Task: estimate the PET-OMat-S (machine-learned potential) result for a neutral Hf vacancy in HfOs in R-3m (under +2% of biaxial strain in the (111) plane, 32-atom cell, Hf-rich).
Answer: formation energy 5.2 eV

Q: What does DFT (PBEsol) give for a neutral Sb-on-Ga antisite in InGa3Sb4 in P-43m (32-atom cell, from the pure elements)?
A: The formation energy is 1.6 eV.